{"formula": "CaLaP", "sg": "#139", "xc": "r2SCAN+rVV10", "log moment slope with log volume": -4.42, "hydrostatic bulk modulus [GPa]": 58.3}
{"formula": "Mn2Pd6Cu", "sg": "#69", "xc": "r²SCAN", "states at the Fermi level [per eV per atom]": 0.43}
{"formula": "LaMg2Bi3", "sg": "#26", "xc": "r2SCAN+rVV10", "resistivity times mean free path along worst axis [×10⁻¹⁶ Ω m²]": 245}
{"formula": "CeRh2As2", "sg": "P4/nmm", "xc": "r²SCAN", "formation energy [eV per atom]": -1.0}